formula & symmetry & functional & result \\
\hline
orthorhombic strontium chromate & Cmcm, No. 63 & r2SCAN meta-GGA & electrons per atom (filled shells, Cr 3d) 3.9; band centre from the valence band top (filled shells, Cr 3d) -3.54 eV; electrons per atom (filled shells, O 2p) 4.8; band centre from the valence band top (filled shells, O 2p) -1.93 eV \\
orthorhombic nickel cobalt sulfide Ni₆Co₃S₈ & Imm2, No. 44 & r2SCAN meta-GGA & electrons per atom (filled shells, Ni 3d) 8.7; band centre from the Fermi level (filled shells, Ni 3d) -2.52 eV; electrons per atom (filled shells, Co 3d) 7.7; band centre from the Fermi level (filled shells, Co 3d) -2.38 eV; electrons per atom (filled shells, S 3p) 4.6; band centre from the Fermi level (filled shells, S 3p) -5.33 eV \\
TlMnAlF6 & Imma & r2SCAN+U & electrons per atom (filled shells, Tl 6s) 1.9; band centre from the valence band top (filled shells, Tl 6s) -3.66 eV; electrons per atom (filled shells, Tl 6p) 0.3; band centre from the valence band top (filled shells, Tl 6p) -4.60 eV; electrons per atom (filled shells, Mn 3d) 5.1; band centre from the valence band top (filled shells, Mn 3d) -1.64 eV \\
rhombohedral gallium titanium nitride Ga₂Ti₅N₃ & R3̄m, No. 166 & r2SCAN meta-GGA & electrons per atom (filled shells, N 2p) 4.1; band centre from the Fermi level (filled shells, N 2p) -5.64 eV \\
orthorhombic francium rhodium sulfide Fr₂Rh₃S₄ & Fmmm, No. 69 & r2SCAN+rVV10 & electrons per atom (filled shells, Rh 4d) 8.0; band centre from the valence band top (filled shells, Rh 4d) -2.45 eV; electrons per atom (filled shells, S 3p) 4.6; band centre from the valence band top (filled shells, S 3p) -3.71 eV \\
CaAgZn2Al2 & P-3m1 & r2SCAN meta-GGA & electrons per atom (filled shells, Ag 4d) 9.8; band centre from the Fermi level (filled shells, Ag 4d) -5.67 eV; electrons per atom (filled shells, Zn 3d) 9.9; band centre from the Fermi level (filled shells, Zn 3d) -7.79 eV; electrons per atom (filled shells, Al 3p) 3.1; band centre from the Fermi level (filled shells, Al 3p) -3.00 eV \\
cubic perovskite RbUO₃ & - & r2SCAN+U & electrons per atom (filled shells, Rb 4p) 5.9; band centre from the valence band top (filled shells, Rb 4p) -9.67 eV; electrons per atom (filled shells, U 6d) 1.6; band centre from the valence band top (filled shells, U 6d) -3.56 eV; electrons per atom (filled shells, U 5f) 2.5; band centre from the valence band top (filled shells, U 5f) -1.42 eV \\
monoclinic HfTi₂Ni₂Pd₂As₄ & Pm, No. 6 & r2SCAN meta-GGA & electrons per atom (filled shells, Hf 5d) 3.1; band centre from the Fermi level (filled shells, Hf 5d) -3.32 eV; electrons per atom (filled shells, Ti 3d) 2.9; band centre from the Fermi level (filled shells, Ti 3d) -2.27 eV; electrons per atom (filled shells, Ni 3d) 8.9; band centre from the Fermi level (filled shells, Ni 3d) -2.04 eV \\